First-principles data

crystal	space group	functional	remark	result
LiSbS2	Pmmm, no. 47	PBE	-	density of states within about 0.2 eV of the Fermi level 0.374 states/eV per atom; mean Fermi velocity 5.093 10⁵ m/s
CoNiRu	Imm2	PBE	doubtful: it includes the strain energy of another functional's geometry	formation energy 0.14 eV per atom